Computed values

- InBiS3 (Pnma), (0 0 1)-oriented surface: r2SCAN+rVV10 surface energy 0.27 J/m²
- Ti5Sc12N18 (P-1), (2 1 2)-oriented surface: r²SCAN surface energy 1.29 J/m²
- ScNi2YO7 (Imma), (0 1 1)-oriented surface, NM calculation: r2SCAN+U (remark: may be polar) surface energy 1.50 J/m²
- TaZr2ScO8 (P-1), (2 1 -1)-oriented surface: r²SCAN surface energy 1.12 J/m²
- ThSb2O7 (Imma), (1 2 1)-oriented surface: r²SCAN (remark: may be polar) surface energy 1.48 J/m²
- CoFeB (Fmmm), (1 1 1)-oriented surface: r²SCAN surface energy 2.70 J/m²
- chalcopyrite ZnGeAs2 (I-42d), (101) surface: r2SCAN+rVV10 surface energy 0.89 J/m²
- sulvanite-type TaCu3Se4, (1 0 0)-oriented surface: r2SCAN+rVV10 surface energy 0.60 J/m²
- NiP (Fm-3m), (3 1 0)-oriented surface, NM calculation: r²SCAN (remark: perhaps lowered by a distortion) surface energy 0.71 J/m²
- Cd4Mn5SbTe8 (I-4m2), (100) surface: r2SCAN+rVV10 surface energy 0.45 J/m²
- In4GaN5 (I-4), (130) surface: r2SCAN+rVV10 surface energy 2.21 J/m²
- Be5LiNOF12 (C2), (1 1 0)-oriented surface: r2SCAN+D3 (remark: may be polar) surface energy 0.23 J/m²
- Ge3SiS8 (C2), (0 0 1)-oriented surface: r2SCAN+rVV10 surface energy 0.14 J/m²
- Cu3AlS4 (I-42m), (102) surface: r²SCAN surface energy 0.60 J/m²
- PbSe3 (P21/m), (0 0 1)-oriented surface: r2SCAN+rVV10 surface energy 0.21 J/m²
- CsRuC3N3 (P4bm), (1 1 0)-oriented surface: r2SCAN+rVV10 surface energy 0.66 J/m²